Simulation summary

Task: estimate the DD-PBE0 on HSE06 geometries result for a nickel-for-aluminum substitution (NiAl) in aluminum nitride (charge +1, spin 1, about C3v symmetry, nucleus: Ni with 4 N at 1.89 to 1.93 Å, part of the defect and with the most spin) (remark: transition-metal guests' couplings missed their lab check; may be spin-contaminated; the orbital term is left out, and may be large).
Answer: axial ⁶¹Ni hyperfine coupling b (A∥ = a + 2b) 27.6 MHz

Task: estimate the HSE06 on r2SCAN geometries result for an O atom (bonded to 1 In, 1 Ga and 1 Zn at 1.85 to 2.07 Å) in amorphous In-Ga-Zn oxide (In:Ga:Zn = 2:1:2) (defect-free, quenched sample 6) (remark: such values missed their lab check; a learned potential made the glass).
Answer: quadrupole coupling C_Q of ¹⁷O 5.40 MHz

Task: estimate the r²SCAN result for the V_Zr–O complex in cubic zirconium nitride (Fm-3m) (O coordination: 3 Zr + 4 N, incl. E_f(V_Zr) vs. elemental Zr, O source: H2O, H2 released) (remark: not checked against measurements; a site further from the vacancy may bind it more).
Answer: solution energy (without zero-point energy) 4.09 eV and solution energy (with zero-point energy) 3.89 eV

Task: estimate the LC-ωPBE result for a dangling bond on an As atom bonded to three Ga, near the HfO2–GaAs(110) interface (1.2 Å into the GaAs from interface 2, the lower (110) face of GaAs against HfO2, total charge 0, reaction: As• + H2O → As-OH + H) (remark: one path at one site in one model; the released atom ends up bonded, not free; an end point may not be fully relaxed; the end is hardly a minimum; the path dips below its start; not checked against measurements).
Answer: reaction energy (final less initial state) 2.36 eV

Task: estimate the ωB97M-V/SMD//B3LYP-D4 result for neutral hydrolysis in water of the Zr–O bond in the Zr silicate cluster model ZrF3–OSi(OH)3 (3 extra explicit H2O, pure water, hydrolysis reaction) (remark: this method missed its lab check; the metal has fewer neighbors than in many solids, so may react far more easily than its film; the metal may hold too few waters; ωB97M-V's barriers on metals are below measured ones; forms with a further bridge, which can be much lower, were left out).
Answer: gas-phase electronic part of the Gibbs energy barrier at 25 °C 71.4 kJ/mol, continuum solvation part of the Gibbs energy barrier at 25 °C -20.7 kJ/mol, zero-point part of the Gibbs energy barrier at 25 °C -1.2 kJ/mol, thermal enthalpy part of the Gibbs energy barrier at 25 °C -2.3 kJ/mol and entropic (-TΔS) part of the Gibbs energy barrier at 25 °C 5.7 kJ/mol

Task: estimate the HSE result for As on Ge's site next to Bi on Ge's site in diamond-cubic Ge (Fd-3m) (in its lowest form at each charge) (remark: the pair may not be bound).
Answer: transition level above valence band (+2/0) 0.29 eV, pressure coefficient of the transition level's height above the valence band (+2/0) -14 meV/GPa and pressure coefficient of the transition level's depth below the conduction band (+2/0) 64 meV/GPa

Q: What does r2SCAN+rVV10 give for the etch step (*Si)(*SiH)SiI2 → the surface without it + SiI2(g) (SiI2 leaving; once the site has reacted with 1 HI) on Si(110), with one H on each top Si atom (1.25 nm² cell) (remark: its k-points omit Γ, so the gap may be too wide)?
A: The highest occupied level of the slab (before the step, relative to vacuum) is -5.56 eV, the lowest unoccupied level of the slab (before the step, relative to vacuum) is -3.80 eV and the highest occupied level of the slab (after the step, with any gaseous product gone, relative to vacuum) is -5.33 eV.

Q: What does PBEsol ΔSCF on r2SCAN+rVV10 geometries give for a Cl atom (in ClHSSb; bonded to Sb) of the adsorbed product of the step O-SbCl2* + H2S → O-SbCl(SH)* + HCl (earlier: SbCl3 binds at O-H and loses Cl as HCl) on α-cristobalite SiO2(101) with 4.9 single silanols per nm² (coverage 0.61 per nm²) (remark: its lab check passed, but had no case like this; the product may have lower forms; less sure, as electrons probably drifted into a level that the hole pulls down)?
A: The core-level Cl 2p3/2 binding energy (from the vacuum level of the adsorbate-free surface, calibrated to one measured line) is 204.79 eV.

Task: estimate the r2SCAN+rVV10//rev-vdW-DF2 result for the reaction chd* → cyclo[CH2CHCHCHCHCH]* + H* on Ru(0001) precovered with 2.5 acac per nm² (1.59 nm² cell, acac: acetylacetonate, chd: 1,3-cyclohexadiene) (remark: the same calculation in rev-vdW-DF2 missed its lab check on clean surfaces' barriers).
Answer: activation barrier from the adsorbed reactant 0.01 eV

Q: What does DD-r2SCAN give for a mercury-for-titanium substitution (HgTi) in tetragonal strontium titanate (I4/mcm) (total magnetization (μB): 0 for q = 0, 1 for q = -1, metastable minimum for q = 0) (remark: one charge is never the lowest (negative U); depends on the cell's size; may include a distortion of the host itself)?
A: The transition level above valence band (0/-1) is 1.18 eV and the transition level below conduction band (0/-1) is 2.58 eV.

Q: What does HSE give for a Si atom (bonded to 1 F at 1.60 Å, 1 O at 1.64 Å and 2 Si at 2.33 Å; bonded to the added F; 0.6 Å into the Si from the Si/SiO2 interface at the channel's upper face) at a Si dangling bond (backed by two Si and one O) with added F (charge 0; 0.1 Å into the amorphous SiO2 from the Si/SiO2 interface at the channel's upper face) in a stack of La-doped HfO2/SiO2 dielectric stack on the (001) surface of silicon (remark: one small model of the interface)?
A: The intrinsic-atomic-orbital (IAO) charge of Si (ground state) is 1.14 e.

Task: estimate the r²SCAN result for an O atom (bonded to 3 In and 1 Zn; 3.95 Å from the defect) at interstitial H (charge -1; as a hydroxyl; nearest metals Zn at 2.3 Å, In at 2.5 Å, Ga at 2.8 Å, In at 3.0 Å and Zn at 3.2 Å) in amorphous In-Ga-Zn oxide (In:Ga:Zn = 5:1:6) (remark: not checked against measurements; a learned potential made the glass; it may ionize in a larger cell; metals trap two of the electrons, and in HSE06 such forms are almost never as stable as charge +1; includes a lasting rearrangement of the glass; without the cell's charged background, about 0.2 eV higher per unit of positive charge; with the core hole its sign may differ).
Answer: initial-state O 1s binding-energy shift (relative to its element's mean in the defect-free film) 0.36 eV and initial-state O 1s binding-energy shift (relative to the same atom without the defect) -0.39 eV